DFT (PBE) gives SnPbSTe [Pm] (1/1 superlattice) a CBM effective mass of 0.37 mₑ.
PET-OMat-S (machine-learned potential) gives ordered In0.5Ga0.25Al0.25As [Pm] an E_f of -0.29 eV per atom.
DFT (LDA) predicts that Mn2Fe2CoNi [P4mm] (1/1 superlattice) has a magnetic moment per atom of 1.63 Bohr magnetons per atom.
LAK predicts that gamma-TiAl [P4/mmm] (1/1 superlattice) has a D(E) averaged from about 0.4 eV below to about 0.4 eV above EF of 0.775 states/eV per atom, a direction-averaged Drude plasma frequency of 4.969 eV, a basal-plane Drude plasma energy ħω_p of 5.142 eV, a c-axis Drude plasma frequency of 4.603 eV, a ρ × λ (directional average) of 9.430 10⁻¹⁶ Ω m² and a bulk resistivity × MFP, basal plane of 8.857 10⁻¹⁶ Ω m².
PBE+D2 gives ordered SnTe0.25Se0.25S1.5 [C2] (1/1 superlattice) a calculated E_gap of 1.50 eV.
AM05 predicts that LiTaNCl [P-6m2] has a volume per atom of 13.6 Å³ per atom.
DFT (PBE) gives ScInAlGaO6 [R3] (2/2 superlattice) an E_f of -2.44 eV per atom.
PET-OMat-S (machine-learned potential) gives ordered Al0.25In0.25Ga0.5Sb [P222_1] (2/2 superlattice) an E_f of 0.04 eV per atom.
PET-MAD-S 1.6+D3(BJ) (machine-learned potential) gives a nanosheet of ScSbTe3 (parallel-stacked bilayer, Te on top of Sb) a bilayer E_bind per unit area of 0.377 J/m^2.
PET-OMat-S (machine-learned potential) gives In2B2N2SbAs [R3m] (1/1 superlattice) a stiffness matrix element C44 of 34.48 GPa.
DFT (LDA) gives a nanosheet of FeI2 (2L, θ = 0°, I aligned over a deeper I atom) a D(E) averaged from about 0.2 eV below to about 0.2 eV above EF of 1.299 states/eV per atom, a spin polarisation near the Fermi level of -95.30 % and a maximum local spin moment of 3.377 Bohr magnetons.
DFT (r2SCAN) gives ordered RbLiSe0.5S0.5 [P2_1/m] (2/2 superlattice) a volume per atom of 25.0 Å³ per atom.